Computed values

PBEsol predicts that Au1 La1 Pd1 Sn2 (P-1) has a density of states within about 0.4 eV of the Fermi energy of 0.439 states/eV per atom.
r²SCAN+SOC gives substitutional Zn on the Pt site in Ag5 Pt4 (I4/mmm) (on 1 of 12 sublattice sites) a density of states within about 0.4 eV of the Fermi energy of 0.500 states/eV per atom.